* Al8Cu6LaTlO24 [Pm-3, #200], (100) facet: DFT-r2SCAN WF 5.8 eV
* La3Tm2Ru2 [C2/c], (111) surface: DFT-r2SCAN WF 2.6 eV
* AlGd [Pbcm, #57], (131) facet: DFT-r2SCAN WF 3.6 eV
* SnIn3Pd2 [Pn-3m, #224], (211) facet: DFT-r2SCAN WF 4.1 eV
* Os2Te3Se [P2_1, #4], (102) facet: DFT-r2SCAN WF 4.7 eV
* Hf2Cd2N [P-3m1], (0001) surface: DFT (LDA) WF 4.7 eV
* corundum-type dititanium trioxide, (01-12) facet: DFT-r2SCAN WF 2.9 eV; vs lab value: Ti2O3 (R-3c): work function = 3.9 eV (single crystal, (10-12) face, UHV cleaved)
* Sn6AgPt3 [P-3m1, #164], (10-14) facet: DFT-r2SCAN WF 4.3 eV
* W2HfN4 [Pnnm, #58], (011) facet: DFT-r2SCAN WF 3.9 eV
* WTaS [P4/nmm, #129], (001) facet: vdW-DF3-opt2 WF 4.1 eV
* PtLu2Ge6 [C2/m, #12], (111) facet: DFT-r2SCAN WF 4.5 eV
* NiPd3Si4 [P21/m], (012) surface, no spin: DFT-r2SCAN WF 4.8 eV
* Co2Cu2Te5Se [Pmmn, #59], (001) facet: DFT-r2SCAN WF 4.2 eV
* Ti3Sc2Ge4 [Pnma, #62], (100) facet: DFT-r2SCAN WF 3.7 eV
* NiPt3Si4 [Pmn21], (210) surface, no spin: DFT-r2SCAN WF 5.0 eV
* Ta6WFe6 [R-3m], (11-20) surface: DFT-r2SCAN WF 4.3 eV